DFT-HSE06 gives the (010) surface of FeP4 in C2221 (10.1 Å film) a computed electronic band gap of 1.17 eV. In experiments on bulk FeP4 (monoclinic, P21/c), the band gap is 0.32 eV (300 K, thermal gap, twice the resistivity activation energy, resistivity vs temperature).
PBEsol+U predicts that the (110) surface of V2AgO6 in P-1 (9.9 Å film) (remark: doubtful: the gap is so narrow that the bands may be crossed or inverted) has a computed electronic band gap of 0.14 eV.
HSE12 predicts that monoclinic ZrSe2Cl2 in C2/m, monoclinic has a computed electronic band gap of 2.23 eV.
HSE12 gives a slab model of the (10-10) surface of BaRh2In (film thickness ~12 Å, plane indexed on the ordered lattice, Ir replacing the outermost Rh atoms) a computed electronic band gap of 0.00 eV.
r2SCAN+SOC predicts that the (110) surface of AuAgIn in I4mm (10.1 Å film) has a computed electronic band gap of 0.00 eV.
HSEsol gives the (110) surface of MnNiN2 in I-42d (9.0 Å film) a computed electronic band gap of 0.00 eV.
DFT-HSE06 gives a slab model of the (100) surface of BaRuIrAs2 (approximately 8 Å thick, with Rh on the outermost Ru sites) a computed electronic band gap of 0.00 eV.
DFT-PBEsol gives orthorhombic TaNbSi(110) in Fmmm, orthorhombic (4.4-Å-thick slab) a computed electronic band gap of 0.00 eV.